| Compound | System | Method | Remark | Result |
|---|---|---|---|---|
| bare (0001)-oriented cobalt surface | Al atom (in AlCl; bonded to Cl, and to 3 Co of the surface) of reacted AlCl3 (split into AlCl (on Co) and 2 × Cl (on Co)), coverage = 1.19/nm2 | r2SCAN+rVV10 | other products may be lower | Al-Cl bond distance 2.08 Å; d_min(Al_ads–Co_surf) 2.36 Å; longest adsorbate–surface Al–Co bond 2.49 Å; vertical offset Δz from the highest non-H atom of the pre-adsorption surface 1.9 Å |
| hydroxylated MgO(111) surface with 13.1 bridging OH groups per nm² | Al atom (bonded to 3 Cl, and to 3 O of the surface) of intact adsorbed AlCl3, coverage = 1.09/nm2 | r2SCAN+rVV10 | - | Al-Cl bond distance 2.27 Å; Al(adsorbate)-O(surface) bond distance 2.00 Å; vertical offset Δz from the highest non-H atom of the pre-adsorption surface 1.4 Å |